DFT results

Compound  Case  Theory  Remark  Result
gas-phase reaction Ga(SiMe3)Cl2 → GaCl2 + SiMe3  -  PBE0-D3(BJ)  not checked against measurements  bond-breaking enthalpy at 298 K 294.4 kJ mol⁻¹; ΔS_rxn at 298 K and 1 bar 158 J/(mol K)
the gas-phase reaction NH2Cl → NHCl + H  -  ωB97M-V//PBE0-D3(BJ)  not checked against measurements  bond-breaking enthalpy at 298 K 384.0 kJ mol⁻¹; Gibbs free energy of reaction at 298 K and 1 bar 350 kJ mol⁻¹; Gibbs free energy of reaction at 500 K and 1 bar 325 kJ mol⁻¹; Gibbs free energy of reaction at 700 K and 1 bar 300 kJ mol⁻¹
gas-phase reaction Mg(acac)2(NH3) → Mg(acac)2 + NH3  acac: acetylacetonato  CCSD(T)//PBE0-D3(BJ)  not checked against measurements  bond-breaking enthalpy at 298 K 50.6 kJ mol⁻¹
the gas-phase reaction CdMe → Cd + Me  -  PBE0-D3(BJ)  -  bond-breaking enthalpy at 298 K 51.3 kJ mol⁻¹; ΔS_rxn at 298 K and 1 bar 99 J/(mol K)
gas-phase reaction ClF3 → ClF2 + F  -  r2SCAN-D4//PBE0-D3(BJ)  not checked against measurements  bond-breaking enthalpy at 298 K 192.3 kJ mol⁻¹
the gas-phase reaction Sb(NMe2)3 → Sb(NMe2)2 + NMe2  -  CCSD(T)//PBE0-D3(BJ)  not checked against measurements  bond-breaking enthalpy at 298 K 237.7 kJ mol⁻¹
the gas-phase reaction Zr(SiH3)Cl3 → Zr(SiH3)Cl2 + Cl  -  ωB97M(2)//PBE0-D3(BJ)  not checked against measurements  bond-breaking enthalpy at 298 K 499.2 kJ mol⁻¹
gas-phase reaction Se(NEtMe)2 → Se(NEtMe) + NEtMe  -  PBE0-D3(BJ)  not checked against measurements  bond-breaking enthalpy at 298 K 165.5 kJ mol⁻¹; ΔS_rxn at 298 K and 1 bar 209 J/(mol K)
gas-phase reaction PbI2 → PbI + I  -  PBE0-D3(BJ)  spin-orbit coupling is treated only roughly  bond-breaking enthalpy at 298 K 221.1 kJ mol⁻¹; ΔS_rxn at 298 K and 1 bar 112 J/(mol K)
gas-phase reaction WOF4(PMe3) → WOF4 + PMe3  -  PBE0-D3(BJ)  this method missed its lab check  bond-breaking enthalpy at 298 K 96.1 kJ mol⁻¹; ΔS_rxn at 298 K and 1 bar 142 J/(mol K)
gas-phase reaction Fe(chd)(CO)3 → Fe(CO)3 + chd  chd: 1,3-cyclohexadiene  CCSD(T)//PBE0-D3(BJ)  not checked against measurements; a large T1 diagnostic  bond-breaking enthalpy at 298 K 323.8 kJ mol⁻¹
the gas-phase reaction Rh(Me-amd)(C2H4)2 → Rh(Me-amd)(C2H4) + C2H4  Me-amd: N,N'-dimethylacetamidinato  CCSD(T)//PBE0-D3(BJ)  not checked against measurements  bond-breaking enthalpy at 298 K 168.5 kJ mol⁻¹
gas-phase reaction PbH4 → PbH3 + H  -  ωB97M(2)//PBE0-D3(BJ)  -  bond-breaking enthalpy at 298 K 282.5 kJ mol⁻¹
gas-phase reaction Se(iBu)Cl → SeCl + iBu  -  ωB97M(2)//PBE0-D3(BJ)  -  bond-breaking enthalpy at 298 K 268.5 kJ mol⁻¹
the gas-phase reaction TeMe(NH2) → TeMe + NH2  -  PBE0-D3(BJ)  not checked against measurements; spin-orbit coupling is treated only roughly  bond-breaking enthalpy at 298 K 213.9 kJ mol⁻¹; ΔS_rxn at 298 K and 1 bar 144 J/(mol K)
gas-phase reaction Sn(OH) → Sn + OH  -  PBE0-D3(BJ)  not checked against measurements; spin-orbit coupling is treated only roughly  bond-breaking enthalpy at 298 K 337.9 kJ mol⁻¹; ΔS_rxn at 298 K and 1 bar 92 J/(mol K)
gas-phase reaction SiH3(NEtMe) → SiH3 + NEtMe  -  CCSD(T)//PBE0-D3(BJ)  not checked against measurements  bond-breaking enthalpy at 298 K 372.8 kJ mol⁻¹
the gas-phase reaction SiBr2 → SiBr + Br  -  r2SCAN-D4//PBE0-D3(BJ)  -  bond-breaking enthalpy at 298 K 361.6 kJ mol⁻¹
gas-phase reaction BCl2(dmp) → BCl2 + dmp  dmp: 3-dimethylaminopropyl  PBE0-D3(BJ)  not checked against measurements  bond-breaking enthalpy at 298 K 513.8 kJ mol⁻¹; ΔS_rxn at 298 K and 1 bar 232 J/(mol K)
gas-phase reaction Mo(C2H4)(CO)5 → Mo(CO)5 + C2H4  -  PBE0-D3(BJ)  this method missed its lab check  bond-breaking enthalpy at 298 K 118.0 kJ mol⁻¹; ΔS_rxn at 298 K and 1 bar 157 J/(mol K)
gas-phase reaction GeH2(NHMe2) → GeH2 + HNMe2  -  ωB97M(2)//PBE0-D3(BJ)  not checked against measurements  bond-breaking enthalpy at 298 K 122.8 kJ mol⁻¹
gas-phase reaction WCl(NH2)5 → W(NH2)5 + Cl  -  ωB97M-V//PBE0-D3(BJ)  -  bond-breaking enthalpy at 298 K 254.2 kJ mol⁻¹; Gibbs free energy of reaction at 298 K and 1 bar 209 kJ mol⁻¹; Gibbs free energy of reaction at 500 K and 1 bar 178 kJ mol⁻¹; Gibbs free energy of reaction at 700 K and 1 bar 147 kJ mol⁻¹
gas-phase reaction YCl2(NH2) → YCl2 + NH2  -  r2SCAN-D4//PBE0-D3(BJ)  not checked against measurements  bond-breaking enthalpy at 298 K 408.4 kJ mol⁻¹
gas-phase reaction GaF(OH)2 → Ga(OH)2 + F  -  ωB97M-V//PBE0-D3(BJ)  not checked against measurements  bond-breaking enthalpy at 298 K 515.9 kJ mol⁻¹; Gibbs free energy of reaction at 298 K and 1 bar 475 kJ mol⁻¹; Gibbs free energy of reaction at 500 K and 1 bar 447 kJ mol⁻¹; Gibbs free energy of reaction at 700 K and 1 bar 419 kJ mol⁻¹
gas-phase reaction SbPhCl2 → SbCl2 + Ph  -  ωB97M-V//PBE0-D3(BJ)  not checked against measurements  bond-breaking enthalpy at 298 K 284.0 kJ mol⁻¹; Gibbs free energy of reaction at 298 K and 1 bar 231 kJ mol⁻¹; Gibbs free energy of reaction at 500 K and 1 bar 193 kJ mol⁻¹; Gibbs free energy of reaction at 700 K and 1 bar 156 kJ mol⁻¹
gas-phase reaction HfF3(OH) → HfF3 + OH  -  ωB97M(2)//PBE0-D3(BJ)  not checked against measurements  bond-breaking enthalpy at 298 K 554.2 kJ mol⁻¹
gas-phase reaction AsMe2(NMe2) → AsMe2 + NMe2  -  CCSD(T)//PBE0-D3(BJ)  not checked against measurements  bond-breaking enthalpy at 298 K 243.7 kJ mol⁻¹
gas-phase reaction TaCl4 → TaCl3 + Cl  -  ωB97M(2)//PBE0-D3(BJ)  a ground state's spin is unsure  bond-breaking enthalpy at 298 K 419.8 kJ mol⁻¹
the gas-phase reaction SnF3Cl → SnF3 + Cl  -  CCSD(T)//PBE0-D3(BJ)  -  bond-breaking enthalpy at 298 K 350.0 kJ mol⁻¹
gas-phase reaction TeCl(SMe) → TeCl + SMe  -  CCSD(T)//PBE0-D3(BJ)  not checked against measurements; spin-orbit coupling is treated only roughly  bond-breaking enthalpy at 298 K 212.8 kJ mol⁻¹
gas-phase reaction MgMe2 → MgMe + Me  -  ωB97M(2)//PBE0-D3(BJ)  not checked against measurements  bond-breaking enthalpy at 298 K 266.8 kJ mol⁻¹
gas-phase reaction Ti(MeCp)(OEt)3 → Ti(MeCp)(OEt)2 + OEt  -  CCSD(T)//PBE0-D3(BJ)  not checked against measurements  bond-breaking enthalpy at 298 K 375.3 kJ mol⁻¹